Mg2La3Ag (P4/mmm), Au substituting for Ag, 1 in 4
functional: r²SCAN+SOC
substitution energy: -1.25 eV

HfTaCN (P3m1)
functional: mTASK
density of states within about 0.4 eV of the Fermi level: 0.158 states/eV per atom

Pd8SbSe2 (C2/m), (110) surface, 7.7 Å film
functional: HISS
remark: doubtful: it includes the strain energy of another functional's geometry
surface energy: 0.84 J/m²

rhombohedral Al2Co3Mo3 (R32, #155), Zn on the Al site, 1-in-8 replacement
functional: BEEF-vdW
remark: doubtful: it includes the strain energy of another functional's geometry
substitution energy: 0.82 eV

tetragonal Ru2MnNb (P4/mmm, #123), neutral Nb antisite on the Mn site, cell size N_atoms = 32
functional: PBEsol
density of states within about 0.4 eV of the Fermi level: 0.673 states/eV per atom
spin polarisation near the Fermi level: 18.12 %
net spin moment of the cell: 27.23 μB
largest spin moment on one atom: 3.425 μB

tetragonal Na2FrAsS4 (I-42m, #121), (100) face, 7.2 Å thick
functional: PBEsol
electron affinity: 3.43 eV

trigonal BiRhBaO6 (P312, #149), neutral O self-interstitial, 27-atom simulation cell, with respect to the elemental phases
functional: MACE-MPA-0 (machine-learned potential)
formation energy: 0.20 eV

tetragonal TaMgN2 (I41/amd, #141), (101) face, 7.7 Å thick
functional: r2SCAN
surface energy: 2.36 J/m²

rhombohedral Ag6Pt7 (R-3m, #166), (10-11) face, 4.5 Å thick
functional: PBEsol
work function: 4.96 eV

rhombohedral PbPdF6 (R-3m, #166), (11-20) face, 3.7 Å thick
functional: PBEsol+DMFT
largest lasting moment of a d shell in the paramagnet: 0.057 μB
largest instantaneous moment of a d shell: 1.013 μB

trigonal MoTa2Ti6 (P-3, #147)
functional: r2SCAN
lattice constant a: 7.936 Å
lattice constant c: 2.827 Å
density: 8.023 g/cm³
mean distance to the nearest neighbour: 2.681 Å
shortest distance between two atoms: 2.664 Å

orthorhombic GaAlPt4 (Pmc21, #26)
functional: WC
density of states within about 0.4 eV of the Fermi level: 0.402 states/eV per atom